DFT results

compound & space group & system & method & V/N [Å^3/atom] \\
\hline
Sc6RuSb2 & P-62m & - & DFT (r2SCAN) & 22.3 \\
nickel gallate & Imma & - & r2SCAN+U & 10.1 \\
Mg3Cd2Sc10Zr2Te21Se3 & P3m1 & no spin & r2SCAN+rVV10 & 30.9 \\
DyAg3Te3 & R-3 & - & r2SCAN+rVV10 & 27.1 \\
Ga2Mo3O12 & P2/c & - & r2SCAN+U & 11.1 \\
Tl4ZrTe4 & R-3 & - & r2SCAN+rVV10 & 33.4 \\
Cu3Cd2Zn2Al3Te8Se2 & P1 & - & DFT (r2SCAN) & 27.8 \\
PdCu2Al3 & P-3m1 & - & DFT (r2SCAN) & 13.3 \\
AgAu3Sc4O8 & Pmma & - & hybrid DFT (HSE06) & 13.8 \\
HfCu4Ag & F-43m & - & DFT (r2SCAN) & 13.7 \\
Ag4Zn4Pt3O12 & R3m & - & hybrid DFT (HSE06) & 13.2 \\
Hg10TiGe4Te20 & I-4 & - & r2SCAN+rVV10 & 32.7 \\
CaNi4Ga & Cmmm & - & DFT (r2SCAN) & 13.9 \\
Cs2PtSe2 & Immm & - & r2SCAN+rVV10 & 31.6 \\
SrSnN2 & I-42d & - & DFT (r2SCAN) & 17.0 \\
ferric molybdate & P2_1/c & - & r2SCAN+U & 16.3 \\
CaAl3BO7 & P-1 & - & hybrid DFT (HSE06) & 11.4 \\
Th2HfO6 & Immm & - & r2SCAN+rVV10 & 13.2 \\
NbMo6S8 & P1 & - & DFT (r2SCAN) & 18.7 \\
TiPd2 & I4/mmm & - & DFT (r2SCAN) & 15.2 \\
CsC8Te & P-1 & - & r2SCAN+rVV10 & 19.0 \\
Mn2Ni3Ga & P63/mmc & - & DFT (r2SCAN) & 12.5 \\
Er3O3SeCl & R-3m & - & vdW-DF-cx & 17.4 \\
Bi2Pt2AuTe4 & Pbca & - & r2SCAN+D4 & 25.5 \\
Lu3Y4Pd4 & I4/mmm & - & DFT (r2SCAN) & 23.8 \\
CaHf6C5Bi2 & R-3m & - & DFT (r2SCAN) & 16.4 \\
GaSbO3 & R-3 & - & rev-vdW-DF2 & 15.1 \\
Pd5Ge2 & C2/c & - & DFT (r2SCAN) & 15.4 \\
Li6Mg2Cd3ZnTe6Br6 & Pm & - & DFT (r2SCAN) & 29.9 \\
CaGa & Pnma & - & DFT (r2SCAN) & 26.1 \\
luzonite-type In0.25Ga0.75N & - & - & DFT (r2SCAN) & 12.3 \\
Ni3Pd2Au & P-1 & - & DFT (r2SCAN) & 13.3 \\